Computed values

V_O near the a-Al2O3/bixbyite-In2O3(001) interface, a-Al2O3 side of interface 2, d = 0.0 Å by DFT (r2SCAN) (remark: one site in one model; one charge is only metastable; a nearby site is lower; a lower state of another sort isn't counted; includes a wider rearrangement of the stack; a lower structure may be missing; the same calculation in HSE06 missed its lab check) => transition level above valence band of bixbyite In2O3 (+2/+1) 2.24 eV